Computed values

With r2SCAN+U, we obtain for MnCrF5 (space group C2/c) a phonon mean free path at 50% cumulative lattice thermal conductivity at room temperature (BTE, r2SCAN+U) of 1.7 nm and a Γ<sub>4ph</sub>/Γ<sub>total</sub> of heat-carrying phonons at room temperature (r2SCAN+U, BTE) of 27.0 %.

With r2SCAN+U, we obtain for BaMnTeO6 (space group P312) a phonon mean free path at 50% cumulative lattice thermal conductivity at room temperature (BTE, r2SCAN+U) of 26.9 nm and a Γ<sub>4ph</sub>/Γ<sub>total</sub> of heat-carrying phonons at room temperature (r2SCAN+U, BTE) of 6.0 %.

With r2SCAN+U, we obtain for calcite-type vanadium borate a phonon mean free path at 50% cumulative lattice thermal conductivity at room temperature (BTE, r2SCAN+U) of 42.8 nm, a Γ<sub>4ph</sub>/Γ<sub>total</sub> of heat-carrying phonons at room temperature (r2SCAN+U, BTE) of 3.3 % and a κ<sub>L</sub>/κ<sub>L</sub>,bulk for 50 nm grains at room temperature (r2SCAN+U) of 51.4 %.

With r2SCAN+U, we obtain for CuCrO4 (space group P-1) a phonon mean free path at 50% cumulative lattice thermal conductivity at room temperature (BTE, r2SCAN+U) of 19.8 nm and a Γ<sub>4ph</sub>/Γ<sub>total</sub> of heat-carrying phonons at room temperature (r2SCAN+U, BTE) of 13.9 %.

With r2SCAN+U, we obtain for spinel cobalt gallate a phonon mean free path at 50% cumulative lattice thermal conductivity at room temperature (BTE, r2SCAN+U) of 183.7 nm and a Γ<sub>4ph</sub>/Γ<sub>total</sub> of heat-carrying phonons at room temperature (r2SCAN+U, BTE) of 3.7 %.

Calculations on λ-manganese dioxide with r2SCAN+U yield a phonon mean free path at 50% cumulative lattice thermal conductivity at room temperature (BTE, r2SCAN+U) of 113.4 nm and a Γ<sub>4ph</sub>/Γ<sub>total</sub> of heat-carrying phonons at room temperature (r2SCAN+U, BTE) of 2.0 %.

Calculations on Sr<sub>2</sub>Cu(AsO<sub>4</sub>)<sub>2</sub> (space group C2/m) with r2SCAN+U yield a phonon mean free path at 50% cumulative lattice thermal conductivity at room temperature (BTE, r2SCAN+U) of 7.3 nm and a Γ<sub>4ph</sub>/Γ<sub>total</sub> of heat-carrying phonons at room temperature (r2SCAN+U, BTE) of 20.0 %.

With r2SCAN+U, we obtain for spinel nickel germanate a phonon mean free path at 50% cumulative lattice thermal conductivity at room temperature (BTE, r2SCAN+U) of 183.3 nm and a Γ<sub>4ph</sub>/Γ<sub>total</sub> of heat-carrying phonons at room temperature (r2SCAN+U, BTE) of 2.9 %.

With r2SCAN+U, we obtain for Cu<sub>5</sub>V<sub>2</sub>O<sub>10</sub> (space group P-1) a phonon mean free path at 50% cumulative lattice thermal conductivity at room temperature (BTE, r2SCAN+U) of 8.7 nm, a Γ<sub>4ph</sub>/Γ<sub>total</sub> of heat-carrying phonons at room temperature (r2SCAN+U, BTE) of 25.0 % and a κ<sub>L</sub>/κ<sub>L</sub>,bulk for 50 nm grains at room temperature (r2SCAN+U) of 78.8 %.

With r2SCAN+U, we obtain for double perovskite barium manganese tungstate (space group Fm-3m) a phonon mean free path at 50% cumulative lattice thermal conductivity at room temperature (BTE, r2SCAN+U) of 11.9 nm and a Γ<sub>4ph</sub>/Γ<sub>total</sub> of heat-carrying phonons at room temperature (r2SCAN+U, BTE) of 13.8 %.

Calculations on Cd<sub>2</sub>Mn<sub>3</sub>O<sub>8</sub> (space group C2/m) with r2SCAN+U yield a phonon mean free path at 50% cumulative lattice thermal conductivity at room temperature (BTE, r2SCAN+U) of 63.3 nm and a Γ<sub>4ph</sub>/Γ<sub>total</sub> of heat-carrying phonons at room temperature (r2SCAN+U, BTE) of 5.0 %.

With r2SCAN+U, we obtain for β-iron(II) sulfate a phonon mean free path at 50% cumulative lattice thermal conductivity at room temperature (BTE, r2SCAN+U) of 10.8 nm and a Γ<sub>4ph</sub>/Γ<sub>total</sub> of heat-carrying phonons at room temperature (r2SCAN+U, BTE) of 13.8 %.

Calculations on MnTa<sub>2</sub>O<sub>6</sub> (manganese tantalate) (space group P4<sub>2</sub>/mnm) with r2SCAN+U yield a phonon mean free path at 50% cumulative lattice thermal conductivity at room temperature (BTE, r2SCAN+U) of 22.5 nm and a Γ<sub>4ph</sub>/Γ<sub>total</sub> of heat-carrying phonons at room temperature (r2SCAN+U, BTE) of 11.0 %.

Calculations on ZnNi<sub>2</sub>O<sub>4</sub> (space group I4<sub>1</sub>/a) with r2SCAN+U yield a phonon mean free path at 50% cumulative lattice thermal conductivity at room temperature (BTE, r2SCAN+U) of 111.5 nm, a Γ<sub>4ph</sub>/Γ<sub>total</sub> of heat-carrying phonons at room temperature (r2SCAN+U, BTE) of 2.6 % and an enhancement of lattice thermal conductivity by isotopic purification at room temperature (r2SCAN+U) of 2.7 %.

Calculations on MgCrV(PO<sub>4</sub>)<sub>2</sub>(OH)<sub>2</sub> (space group P-1) with r2SCAN+U yield a phonon mean free path at 50% cumulative lattice thermal conductivity at room temperature (BTE, r2SCAN+U) of 44.2 nm, a Γ<sub>4ph</sub>/Γ<sub>total</sub> of heat-carrying phonons at room temperature (r2SCAN+U, BTE) of 12.3 % and a κ<sub>L</sub>/κ<sub>L</sub>,bulk for 50 nm grains at room temperature (r2SCAN+U) of 55.7 %.

With r2SCAN+U, we obtain for MnTiO<sub>3</sub> (manganese(II) titanate) (space group R3c) a phonon mean free path at 50% cumulative lattice thermal conductivity at room temperature (BTE, r2SCAN+U) of 39.4 nm and a Γ<sub>4ph</sub>/Γ<sub>total</sub> of heat-carrying phonons at room temperature (r2SCAN+U, BTE) of 6.0 %.